Task: estimate the r2SCAN ΔSCF on HSE06 geometries result for a C atom (bonded to 4 Si at 1.84 to 1.91 Å; 3.2 Å from the defect's centre; 1.9 Å into the 4H-SiC from the interface) at a C vacancy (charge -2; 3.7 Å into the 4H-SiC from the interface) in a stack of SiO2 on 4H-SiC(1-100) (remark: atoms' shifts narrowly missed their lab check; one small model of the interface).
Answer: C 1s CLS vs. the mean BE inside defect-free 4H-SiC -0.98 eV

Q: What does DD-PBE0 on HSE06 geometries give for Cd on Ga's site next to Mg on Ga's site in wurtzite GaN (P63mc) (charge -1, spin 1/2, about Cs symmetry, nucleus: N with 3 Ga at 1.91 to 1.92 Å and 1 Mg at 2.05 Å, 3.11 Å from the atom with the most spin)?
A: The ¹⁴N isotropic hyperfine coupling constant is 4.33 MHz, the axial part b of the ¹⁴N hyperfine interaction (A∥ = a_iso + 2b) is 3.07 MHz, the ¹⁴N nuclear quadrupole coupling constant is -1.55 MHz and the Voronoi spin population of the atom is 0.056 electrons.

Q: What does HISS give for an O vacancy with 2 H atoms added near the interface between orthorhombic Hf₀.₅Zr₀.₅O₂(100) and amorphous SiO₂ (in o-Hf₀.₅Zr₀.₅O₂, 3.0 Å away from interface 1) (remark: one site in one model; a metastable level in HSE06; the passivant doesn't stay bonded at the defect; its depth differs with its charge; the same calculation in HSE06 missed its lab check)?
A: The E(+3/+2) − E_v, orthorhombic Hf₀.₅Zr₀.₅O₂ is 2.78 eV.

Task: estimate the r2SCAN molecular dynamics result for one impact of a neutral 5 eV H atom on rearranged a-Si₃N₄ + F + NH system (perpendicular incidence, target point 0.1 Å from the highest Si, line 0.69 Å from F lying 0.6 Å above the top and 0.10 Å from Si lying 0.8 Å below the top, substrate at 0 K, snapshot at the projectile's force maximum) (remark: one trajectory, not a mean; a learned potential made the glass).
Answer: net force on the projectile 8.8 eV/Å, instantaneous distance of the projectile from the nearest fluorine atom 0.93 Å and projectile position along the inward surface normal, with the highest host atom as zero -0.52 Å

Q: What does HSE06 ΔSCF on r2SCAN+rVV10 geometries give for a surface Si atom (bonded to 2 Si and Ge, and to O of the adsorbate; 2.8 Å below the adsorbate-free surface's top heavy atom) beside adsorbed atomic O on Si₀.₅Ge₀.₅(100) with Si–OH and Ge–H on every dimer, alternating sides along the dimer row (θ = 0.82 nm⁻²) (remark: one random arrangement of the alloy; a bond of the surface opens)?
A: The Si 2p3/2 core ionization energy (relative to the vacuum level of the surface with no adsorbate, calibrated using one experimental peak) is 104.58 eV and the Si 2p3/2 BE shift from the substrate signal is 0.84 eV.

Task: estimate the DD-PBE0 on HSE06 geometries result for Li on Ga's site next to Zr on Ga's site in beta-Ga2O3 (C2/m) (charge 0, spin 1/2, on the Ga site with 4 O at a mean 1.84 Å and the Ga site with 6 O at a mean 2.00 Å, about C1 symmetry, nucleus: Li with 4 O at 1.86 to 1.94 Å, part of the defect, 1.94 Å from the atom with the most spin).
Answer: isotropic hyperfine constant a(⁷Li) -3.00 MHz, axial component b of the ⁷Li hyperfine tensor (A∥ = A_iso + 2b) 2.90 MHz, ⁷Li quadrupolar coupling constant C_Q -0.16 MHz and Voronoi spin population of the atom -0.003 electrons

Task: estimate the r2SCAN meta-GGA result for an O atom (bonded to 2 In and 2 Ga; 3.32 Å from the defect) at interstitial H (charge -1; as a hydroxyl; nearest metals Ga at 2.5 Å, Ga at 2.6 Å, In at 2.9 Å, In at 3.1 Å and Ga at 3.3 Å) in amorphous In-Ga-O with In:Ga = 1:2 (remark: not checked against measurements; a learned potential made the glass; it may ionize in a larger cell; metals trap two of the electrons, and in HSE06 such forms are almost never as stable as charge +1; without the cell's charged background, about 0.2 eV higher per unit of positive charge; with the core hole its sign may differ).
Answer: O 1s binding energy shift in the initial-state approximation, relative to the O mean in the pristine film 0.08 eV and O 1s binding energy shift in the initial-state approximation, relative to the same atom without the defect 0.04 eV

Task: estimate the PBEsol on HSE06 geometries result for Ge on Si's site next to interstitial Cu in diamond cubic Si (Fd-3m) (charge 0, spin 1/2, about C2v symmetry, nucleus: Si with 4 Si at 2.36 to 2.39 Å and 1 Cu at 2.71 Å, 2.71 Å from the atom with the most spin) (remark: probably depends on the cell's size; the isotropic part lacks core polarization).
Answer: ²⁹Si a_iso -24.4 MHz and axial component b of the ²⁹Si hyperfine tensor (A∥ = a + 2b) -0.09 MHz

Task: estimate the r2SCAN + a Boltzmann size-effect model result for InNi₂Lu₂ (Cmmm) (top surface (011), transport within that plane at right angles to [100], monocrystalline, completely diffuse boundary scattering, cell chosen with a < b) (remark: not checked against measurements; its bulk resistivity comes from a calculation that missed its lab check).
Answer: resistivity at 295 K for a film thickness of 5 nm 56.6 μΩ cm, resistivity at 295 K for a film thickness of 10 nm 45.1 μΩ cm and resistivity at 295 K for a film thickness of 20 nm 38.9 μΩ cm

Task: estimate the HSE06 on r2SCAN geometries result for a Ga atom (bonded to 4 O; 2.77 Å from the defect) at an O vacancy holding two H (charge +2; as one H on metal and a hydroxyl; the missing O was bonded to 2 Ga and 1 Zn; nearest metals Ga at 1.8 Å, Ga at 1.9 Å, Zn at 2.6 Å, Ga at 2.9 Å and Ga at 3.7 Å) in amorphous mixed oxide of indium, gallium and zinc in the atomic proportions 1:4:1 (remark: such values missed their lab check; a learned potential made the glass).
Answer: C_Q (e²qQ/h) of ⁷¹Ga -19.2 MHz

Q: What does r2SCAN+rVV10 give for a surface O atom (bonded to 3 Hf, and to B of the adsorbate; 3.6 Å below the adsorbate-free surface's top heavy atom) beside intact adsorbed BH3 on am-HfO₂ with a surface OH concentration of 6.7 per nm² (θ = 0.84 nm⁻²) (remark: one small patch, and a learned potential made the glass)?
A: The minimum O–Hf bond length is 2.11 Å, the largest bond length d(O–Hf) is 2.38 Å and the O–B bond length to the adsorbate is 1.51 Å.

Q: What does r2SCAN on HSE06 geometries give for Mo on Ti's site in tetragonal SrTiO3 (I4/mcm) (charge 0, spin 1, about C4h symmetry, nucleus: Ti with 6 O at 1.88 to 1.99 Å, 3.9 Å from the atom with the most spin, mean of 2 alike) (remark: not checked against measurements; some of the distortion may be the host's own)?
A: The nuclear quadrupole coupling constant C_Q of ⁴⁷Ti is -10.7 MHz.

Task: estimate the RPBE on rescaled r2SCAN geometries result for a free-standing 0.75 nm diameter [001] nanowire of Al3Ti (I4/mmm) (D022 structure, 24 atoms per repeat, as Al18Ti6) (remark: partly reconstructed from the ideal cut).
Answer: maximum atomic magnetic moment 1.24 μ_B, min. on-site moment μ_min (negative if antiparallel to μ_max) -1.18 μ_B and Σμ_i over all atoms in the 24-atom cell 1.87 μ_B

Task: estimate the r2SCAN+rVV10 result for the reaction AsH3(g) + Cl* → AsH2* + HCl(g) (exchange with a surface group; the molecule's H atom bonds to the surface group's Cl atom, and the rest of the molecule stays on the surface) at a surface Ga atom on otherwise bare GaP(110) surface (a neighbouring P is H-terminated, 1.25 nm² supercell).
Answer: transition-state shift in the cell's outward dipole with respect to the surface before the reaction step 0.28 e Å and shift in the cell's dipole toward the vacuum after the step and purge of any gaseous product, referenced to the pre-step surface 0.12 e Å

Task: estimate the LAK on r2SCAN geometries result for an O atom (neighbours Ga at 1.83 Å (which has 4 O), Ga at 1.86 Å (4 O), Ga at 1.99 Å (5 O); 2.38 Å from the defect) at an O vacancy holding one H (charge +1; as H on metal; the missing O was bonded to 3 Ga; nearest metals Ga at 1.7 Å, Ga at 2.3 Å, Ga at 2.5 Å, Ga at 2.9 Å and Ga at 3.3 Å) in amorphous Ga-Zn-O with Ga:Zn = 5:1 (remark: such values missed their lab check; a learned potential made the glass).
Answer: ¹⁷O quadrupole coupling constant (C_Q) 5.32 MHz and quadrupole asymmetry parameter η 0.59

Q: What does r2SCAN ΔSCF on r2SCAN+rVV10 geometries give for a Cl atom (bonded to Mo, and to Ti of the surface; one of 3 alike) of intact adsorbed MoOCl4 on clean TiN(100) surface (θ = 0.86 nm⁻²) (remark: not checked against measurements; partly dissociated, with a bond stretched by over 18%; may be in another magnetic state; may include a change of magnetic state)?
A: The BE(Cl 2p3/2) + Φ(adsorbate-free surface) − BE(Cl 2p3/2, Cl bonded to Mo in MoOCl₄ gas) is -4.79 eV and the Cl 2p3/2 BE shift due to final-state effects, referenced to Cl bound to Mo in MoOCl₄ vapor (WF of the adsorbate-free surface added to the BE) is -2.45 eV.

Task: estimate the r2SCAN-D4/SMD//B3LYP-D4 result for the cleavage of the Si-N bond in SiF₃-NHSi(NH₂)₃ (a Si3N4 model cluster) by aqueous F⁻ (explicit solvation by 3 further H2O, 1 mol dm⁻³ etchant, by an associative mechanism) (remark: this method missed its lab check; the change with temperature is unreliable; ωB97M-V's Si-N barriers are far below those from measured etch rates).
Answer: log10 of the per-bond transition state theory rate in s⁻¹ at 80 °C in 1 M etchant 5.9

Q: What does r2SCAN+rVV10 give for EtOH adsorbed on fluorinated α-Al2O3(1-102), with 8.2 terminal F and 8.2 bridging F per nm² (non-dissociative adsorption, θ = 0.82 nm⁻²) (remark: not checked against measurements; the surface is metastable, as it has a lower form; a bond of the surface opens)?
A: The E_slab+ads − E_slab − E_ads,free is -2.35 eV.

Q: What does r2SCAN with semicore states give for a Ga atom (bonded to 5 O at 1.83 to 2.22 Å) in amorphous mixed oxide of indium, gallium and zinc in the atomic proportions 2:3:1 (defect-free, melt-quenched sample 3) (remark: such values missed their lab check; a learned potential made the glass)?
A: The C_Q (e²qQ/h) of ⁷¹Ga is -19.9 MHz.

Task: estimate the harmonic transition-state theory on rev-vdW-DF2 result for the reaction SiH3CH3* → SiH2CH3* + H* on Ni/Si-terminated NiSi(010) (axes b < a < c) (remark: this method missed its lab check on barriers; a bond is so stretched that an adsorbate may be little more than its pieces; the barrier may be too low, as DFT didn't follow the whole path).
Answer: log10 of the reverse rate constant in s⁻¹ at 300 °C, per site at unit coverages 5.9

Q: What does DFT-LDA give for zinc blende GaN with Zn on 25% of the cation sites and Sn on 25% of the cation sites (stress-free, one quasi-random Ga24Zn12Sn12N48 cell) (remark: not checked against measurements)?
A: The energy above the wurtzite phase is -1.7 meV per formula unit.

Task: estimate the DFT (PBEsol) result for yttrium-doped HfO₂ in the polar Pca2_1 phase, Y on 12.5% of cation sites with compensating V_O on 3.12% of O sites (film constrained in plane to the (111) net of the polar phase, biaxially strained by -2%, own lowest-energy orientation, alloy modeled by one Hf₂₈Y₄O₆₂ SQS) (remark: not checked against measurements).
Answer: shortest cell edge in the pseudocubic setting 5.043 Å, b_pc (a_pc ≤ b_pc ≤ c_pc) 5.079 Å and long-axis lattice parameter of the pseudocubic cell 5.191 Å

Task: estimate the harmonic transition-state theory on r2SCAN+rVV10//rev-vdW-DF2 result for the dissociation of adsorbed Co(CO)₂ into adsorbed Co(CO) and CO on mixed Al/Co-terminated CoAl(110) precovered with 13.2 aluminum atoms per nm² (supercell area of 0.91 nm²) (remark: the same calculation in rev-vdW-DF2 missed its lab check on clean surfaces' barriers; the slab's lower magnetic state isn't used).
Answer: log10 of the rate constant of the forward reaction in s⁻¹ at 200 °C 6.2, log10 of the rate constant of the forward reaction in s⁻¹ at 300 °C 7.4, log10 of the rate constant of the forward reaction in s⁻¹ at 400 °C 8.2 and log10 of the reverse rate constant in s⁻¹ at 300 °C, per site at unit coverages 2.4

Q: What does PBE0-D3(BJ)/SMD//B3LYP-D4 give for the aqueous cleavage of the Si-Si bond of SiF3-SiH2SiH3 (a cluster model of silicon) by HF (3 further explicit waters, etchant at 1 mol/L, associative path) (remark: this method missed its lab check; the change with temperature is unreliable; B3LYP-D4 and ωB97M-V disagree, so the saddle may be misplaced)?
A: The log10 of the per-bond transition state theory rate in s⁻¹ at 80 °C in 1 M etchant is -2.5.

Q: What does PBEsol on r2SCAN geometries give for dissolved Pt in MoC (P-6m2) (rich limits set by the pure elements or spontaneous vacancies, ignoring other compounds) (remark: not checked against measurements)?
A: The equilibrium interstitial diffusion activation energy Q in the Mo-rich limit, measured from its lowest-energy site is 8.77 eV and the equilibrium interstitial diffusion activation energy Q in the C-rich limit, measured from its lowest-energy site is 9.22 eV.

Task: estimate the r2SCAN+rVV10 result for the etch reaction SnF4(s) + 3 Hacnac(g) → SnF(acnac)3(g) + 3 HF(g) (acnac = 4-iminopent-2-en-2-olate) of SnF₄ bulk (I4/mmm).
Answer: overall reaction energy per atom removed 1.88 eV

Task: estimate the transition-state theory on RPBE result for a Zn monomer at a close-packed step on Ni(100) (remark: the same calculation in r2SCAN+rVV10 missed its lab check on barriers).
Answer: adatom jump rate per path on the terrace at 25 °C 1.6e+06 s⁻¹, adatom jump rate per path on the terrace at 100 °C 3e+07 s⁻¹, adatom jump rate per path on the terrace at 250 °C 8.6e+08 s⁻¹ and adatom jump rate per path on the terrace at 400 °C 5.5e+09 s⁻¹

Task: estimate the ωB97M-V/SMD//B3LYP-D4 with no outer waters result for aqueous [Zr(C6H4NO2)(OH)(H2O)5]²⁺ (dodecahedral, singlet, ligand bound by 1 carboxyl O and 1 ring N; ligand, in any protonation state: picolinate).
Answer: highest occupied MO energy -10.157 eV, E(LUMO) (may correspond to a diffuse state) -0.133 eV, continuum solvation energy -973.2 kJ mol⁻¹ and dipole moment (origin at the center of mass) 25.11 D

Q: What does LC-ωPBE-D3(BJ)/SMD//B3LYP-D4 give for the cleavage of the Si–N bond in the silicon nitride model cluster Si(NH₂)(OH)₂-NH₂ by aqueous OH⁻ in the presence of N(CH₃)₄⁺ (with 3 extra water molecules treated explicitly, 1 mol L⁻¹ preassembled etchant, via an associative pathway) (remark: this method missed its lab check; ωB97M-V's Si-N barriers are far below those from measured etch rates)?
A: The activation free energy at 25 °C (largest rise from the reactants or any earlier minimum) is 58.5 kJ mol⁻¹ and the log₁₀(k_TST/s⁻¹) per bond (25 °C, [preassociated etchant] = 1 M) is 2.5.

Q: What does HSE06 hybrid DFT give for P on Si's site with added H near the interface of SiO2 on Si(001) (model 3) (3.4 Å into the Si from interface 1) (remark: one site in one model)?
A: The net magnetic moment (spin only) in charge state 0 is 0.00 μ_B.

Task: estimate the r2SCAN meta-GGA result for a hydroxyl's H at interstitial H (charge -1; with two electrons trapped on metals) in amorphous In-Ga oxide (In:Ga = 2:1) (remark: such values missed their lab check, which had only other elements; a learned potential made the glass; most sites may ionize in a larger cell; some sites aren't minima in HSE06; some sites include a lasting rearrangement of the glass; most sites are probably less stable than at charge +1).
Answer: mean abs(C_Q) of ²H over 14 sites where the attached O is coordinated by 3 In 0.236 MHz and unsigned quadrupolar coupling C_Q of the ²H nucleus, average of the 4 sites where its oxygen atom has bonds to 1 In and 1 Ga 0.246 MHz

Q: What does r2SCAN+rVV10 give for monoclinic P21/c ZrO₂ with 6.25% cation-site Ba doping and 3.12% of O sites vacant for charge compensation (film constrained in plane to the (001) net of the polar phase, biaxially strained by -2%, own lowest-energy orientation, alloy modeled by one Zr₃₀Ba₂O₆₂ SQS)?
A: The in-plane film stress, averaged over the two in-plane directions (tensile > 0) is -8.0 GPa.